Simulation summary

When monoclinic WMoSi4 in P21/m, No. 11 is calculated with PET-OMAD-S (machine-learned potential), the incompressibility is 209 GPa.
When the (001) facet of B20 FeSi (11.1 Å film) is calculated with PET-OMat-S (machine-learned potential), the specific surface energy is 2.2 J m-2.
When the (11-20) surface of CuZn in R-3m (6.5 Å film) is calculated with LDA, the density of states within about 0.2 eV of the Fermi energy is 0.411 states/eV per atom.
We ran r2SCAN on a (010) surface slab of Cu2Al3 (about 9 Å thick ({331} on the underlying cubic axes), with In for the outermost Al) and found that its calculated band gap Eg is 0.0 eV.
When tetragonal ZrO2 is calculated with PBEsol, the calculated Eg (direct) is 4.116 eV. As measured, ZrO2 (tetragonal, P42/nmc) has a smallest direct gap of 5.87 eV (film, nanostructure, 5 nm layers in Al2O3 nanolaminate, Al2O3 absorption subtracted, optical transmission and reflection).
When Fe3NiB4 in Pm is calculated with PBEsol, the mass per unit volume is 7.258 g cm⁻³, the ⟨dNN⟩ is 1.948 Å, the a is 3.952 Å, the lattice parameter b is 2.948 Å, the lattice parameter c is 5.293 Å and the angle β between the conventional lattice vectors a and c is 90.68 °.
We ran PBE on cubic Ti6Ir7Al16 in Fm-3m, No. 225 (remark: doubtful) and found that its density of states within about 0.4 eV of the Fermi energy is 0.469 states/eV per atom.
We ran PBEsol on indium at the zinc position (InZn) in tetragonal Cu2ZnSnS4 in I-42m, No. 121 (1 in 4) and found that its substitutional energy is 1.0 eV.
We ran MACE-MPA-0 (machine-learned potential) on orthorhombic Mg2ZnO3 in Cmc21, No. 36 and found that its enthalpy of mixing ΔH_mix from the P63mc end members ZnO and MgO is -9.195 meV/atom.
We ran PET-OMat-S (machine-learned potential) on strontium at the cesium position (SrCs) in rhombohedral CsCdF3 in R-3m, No. 166 (under +3% of biaxial strain in the (111) plane (on the ordered crystal's own axes), 1 in 8) and found that its substitutional energy is -1.8 eV.
We ran PBEsol on the (110) facet of chalcopyrite AgGaS2 in I-42d, No. 122 (14.0 Å film) and found that its EA is 4.4 eV.
We ran r2SCAN+D3(BJ) on a two-dimensional (2D) nanosheet of trigonal InGaSeTe in P3m1, No. 156 (1 layer) (remark: doubtful) and found that its ionization energy is 5.7 eV.